Calculated properties

When dissociative electron capture by gaseous SiHBr3 to give SiBr3 + H⁻ is calculated with ωB97M-V//ωB97X-D3(BJ) (remark: not checked against measurements), the 0 K thermochemical limit for the reaction is 2.99 eV.
When formation of the OH⁺ fragment ion via e⁻ + Cr(OH) → Cr + OH⁺ + 2e⁻ in the gas phase is calculated with r2SCAN-D4//ωB97X-D3(BJ) (remark: not checked against measurements), the 0 K thermochemical limit for the reaction is 16.61 eV.
When the gas-phase dissociative electron attachment e⁻ + Sc(OMe)3 → Sc(OMe)2⁻ + OCH3 is calculated with B2GP-PLYP-D3(BJ)//ωB97X-D3(BJ) (remark: not checked against measurements), the 0 K thermochemical limit for the reaction is 4.29 eV.
When the Zr(SH)3⁺ + SH⁻ channel in the electron-impact ion-pair dissociation of gas-phase Zr(SH)4 is calculated with CCSD(T)//ωB97X-D3(BJ) (remark: not checked against measurements), the 0 K thermochemical limit for the reaction is 8.59 eV.
When dissociative ionization of gaseous TiO(OH) to TiO⁺ + OH + 2e⁻ by electron impact is calculated with r2SCAN-D4//ωB97X-D3(BJ) (remark: not checked against measurements), the 0 K thermochemical limit for the reaction is 11.56 eV.
We ran B2GP-PLYP-D3(BJ)//ωB97X-D3(BJ) on the gas-phase ion-pair formation e⁻ + C5Me5 → C9H12⁺ (SMILES CC1=C(C)C(C)=C(C)[C]1) + CH3⁻ + e⁻ (parent molecule: pentamethylcyclopentadienyl radical) (remark: not checked against measurements; a ground state's spin is unsure) and found that its 0 K thermochemical limit for the reaction is 11.54 eV.
When the gas-phase dissociative electron attachment e⁻ + Ti(C5Me5)(OMe) → Ti(OMe) + C5Me5⁻ is calculated with PBE0-D3(BJ)//ωB97X-D3(BJ) (remark: not checked against measurements; a ground state's spin is unsure), the 0 K thermochemical limit for the reaction is 3.06 eV.
We ran B2GP-PLYP-D3(BJ)//ωB97X-D3(BJ) on the gas-phase dissociative electron attachment e⁻ + Nb(NtBu)Br3 → NbBr3⁻ + NtBu (remark: not checked against measurements; the double hybrid and the other functionals disagree) and found that its 0 K thermochemical limit for the reaction is 3.99 eV.